When the Ag-In compound AgIn (I4₁/amd) is calculated with hybrid DFT (HSE06), the density of states N(E) averaged over approximately E_F ± 0.2 eV is 0.338 states/eV per atom and the average band velocity magnitude at E_F is 10.88 10⁵ m/s.
When MgZn₅O₆ (magnesium zinc oxide) (P-3m1) (+1% strain along [0001], no Poisson relaxation) is calculated with DFT (r2SCAN), the calculated E_g^dir is 1.914 eV.
We ran DFT (r2SCAN) on AlGa₅As₄Sb₂ (Pmm2) and found that its volume per atom is 24.7 Å³/atom.
We ran hybrid DFT (HSE06) on the Hf-Ni-Cu compound HfNiCu (I4mm) and found that its calculated VBM–CBM gap is 0.00 eV.
When Al₄NPAs₂ (Pm) is calculated with DFT (r2SCAN), the formation energy is -0.68 eV per atom.
We ran DFT (PBEsol) on Ag2ZnSiS2Te2 (C2) and found that its lowest zone-centre optic mode frequency (negative when imaginary) is 41.97 cm⁻¹.
We ran DFT (PBEsol) on GaTi₄C₂As (P-6m2) (remark: without LO-TO splitting) and found that its top zone-centre optical mode is 641 cm⁻¹.
We ran DFT (r2SCAN) on YAuSTe (R-3m) and found that its formation energy is -1.25 eV per atom.
We ran optB88-vdW on Zn₂C (zinc carbide) (P6₃/mmc) and found that its volume per atom is 14.4 Å³/atom.
When Pb3Mg2S3Se2 (R3m) is calculated with DFT-LDA, the volume per atom is 22.9 Å³/atom.
When Ba2LaBiO6 (R-3) is calculated with DFT (r2SCAN), the calculated VBM–CBM gap is 2.78 eV. Measurements on Ba2LaBiO6 (monoclinic double perovskite, C2/m) find an optical gap of 1.77 eV (powder, diffuse reflectance).
When AlGaB₂N₄ (Pm) is calculated with DFT-LDA, the hole effective mass (harmonic mean over directions) is 0.780 m0.
We ran PET-OMAD-S (machine-learned potential) on AuAlS₂ (gold aluminum sulfide) (R-3m) and found that its C44 is 9.68 GPa, its polycrystalline Poisson's ratio ν (Hill average) is 0.361, its longitudinal wave velocity of the polycrystalline aggregate is 4.348 km/s, its speed of sound (shear waves, polycrystal) is 2.030 km/s and its Debye temperature derived from elastic moduli is 255.2 K.
When Gd₃ScO (gadolinium scandium oxide) (Pm-3m) is calculated with SevenNet-0 (machine-learned potential) (remark: not the ground state), the lowest zone-centre optic mode frequency (negative when imaginary) is -171.9 cm⁻¹.
We ran BEEF-vdW on SrHgSi (strontium mercury silicide) (P6₃/mmc) (remark: without LO-TO splitting) and found that its top zone-centre optical mode is 235 cm⁻¹.
We ran DFT (r2SCAN) on the Ti-Ru compound TiRu₃ (P6₃/mmc) (remark: doubtful) and found that its bulk resistivity at room temperature is 63.2 uOhm cm.